First-principles data

When Be on Al's site next to Ge on Al's site in wurtzite AlN (space group P63mc) (charge +1, C1 symmetry) is calculated with HSE06 at r2SCAN's lattice, the mean Be–N distance (defect Be to 2 N neighbours) is 1.702 Å.